Ca2CoPO6 (space group Fm-3m, #225) | DFT (PBEsol) | elastic constant C44 114.1 GPa | largest spin moment on one atom 2.847 μB | Poisson's ratio (Hill average) 0.277 | longitudinal speed of sound in a polycrystal 8.461 km/s | transverse speed of sound in a polycrystal 4.700 km/s | elastic Debye temperature 727.7 K
MgZnCo4S8 (magnesium zinc cobalt sulfide) (space group F-43m, #216) | HSE06 hybrid DFT | lattice constant a 9.661 Å | density 4.287 g/cm³ | mean distance to the nearest neighbour 2.279 Å | shortest distance from S to its first shell of neighbours 2.256 Å | longest distance from S to its first shell of neighbours 2.382 Å